Simulation summary

WTiMo₂Se₈ (space group Pm) by PBE+D3(BJ) => calculated band gap E_g 0.00 eV
Ga₂AsBi (space group P-4m2), under 0.5 GPa pressure by DFT-PBEsol => calculated band gap E_g 0.00 eV